Computed values

At the r2SCAN+U level, the barium manganese fluoride BaMnF₄ (Cmc2₁) shows a magnetic moment of 0.00 μB/atom.
According to r2SCAN+rVV10, Y3N2 (R-3m) has a magnetic moment of 0.03 μB/atom.
According to r2SCAN+rVV10, CrTeCl (P3m1) has a magnetic moment of 0.00 μB/atom.
At the r2SCAN+rVV10 level, the lanthanum iron phosphide LaFeP (P4/nmm) shows a magnetic moment of 0.00 μB/atom.
At the r2SCAN+rVV10 level, C₂H₅CuO₄P (P2₁/c) shows a magnetic moment of 0.00 μB/atom.
According to r2SCAN+U, the iron oxide Fe₅O₇ (Cm) has a magnetic moment of 0.33 μB/atom.
According to r2SCAN, Rh2FeSb (I4/mmm) has a magnetic moment of 0.90 μB/atom. Measurements on Rh2FeSb (phase not stated) find a saturation moment per atom of 0.7 μB (77 K, in 7 kOe).
According to r2SCAN+U, Ni₂Si(P₂O₇)₂ (C2/c) has a magnetic moment of 0.00 μB/atom.
According to r2SCAN+U+rVV10, the lithium nickel chloride LiNiCl₄ (P1̄) has a magnetic moment of 0.00 μB/atom.
At the r2SCAN level, the titanium chromium carbide TiCrC₂ (P6₃/mmc) shows a magnetic moment of 0.00 μB/atom.
According to r2SCAN+U, BaSrBiFeO₆ (F4̄3m) has a magnetic moment of 0.00 μB/atom.
According to r2SCAN, the chromium zirconium tantalum oxide Cr₂ZrTaO₈ (Cmmm) has a magnetic moment of 0.42 μB/atom.
According to r2SCAN, the strontium cerium iodide SrCeI₄ (C2/c) has a magnetic moment of 0.00 μB/atom.
At the r2SCAN+U level, CoB₂O₄ (C2/c) shows a magnetic moment of 0.00 μB/atom.
At the r2SCAN level, the manganese niobium selenide MnNb₃Se₆ (P6₃22) shows a magnetic moment of 0.43 μB/atom.
According to r2SCAN, quadruple perovskite BiMn₇O₁₂ (Cm) has a magnetic moment of 1.40 μB/atom.